First-principles data

crystal  symmetry  functional  remark  formation energy per atom [eV atom⁻¹]
LaMo₂Si₂C  #123  GGA-PBEsol  -  -0.55
La2Au  R-3m  HSE  doubtful: it includes the strain energy of another functional's geometry  -0.39
Mg₂InHf₃Ir₆  #71  GGA-PBEsol  -  -0.71
PdSb2  Pnnm  DFT-LDA  -  -0.30
HfGe₂Si₃N₈  #166  PET-OMat-S+D3(BJ) (machine-learned potential)  -  -0.81
CdInSbSe  #160  HSE  doubtful: it includes the strain energy of another functional's geometry  -0.46
La₃InS₆  #146  SevenNet-0 (machine-learned potential)  -  -1.72
TaW2N3  R32  DFT-LDA  -  -0.88